Simulation summary

DFT (PBEsol) predicts that the (100) surface of Sc2BaAs2 [I4/mmm] (slab thickness = 8.8 Å) has a surface energy of 1.05 J/m².
r2SCAN meta-GGA gives a neutral vacancy on the magnesium sublattice in Zn2CdMg2O5 [C2] (pure-element reservoirs, 30-atom supercell) a defect formation energy of 8.88 eV.